Pb2TeS in R-3m, (11-20) surface, 8.7 Å film by r²SCAN → surface energy 0.26 J/m²
Cu4In3GaO8 in P-3m1, neutral In vacancy (site 2 of 2), 48-atom cell, from the pure elements by PET-OMat-S (machine-learned potential) → formation energy 5.83 eV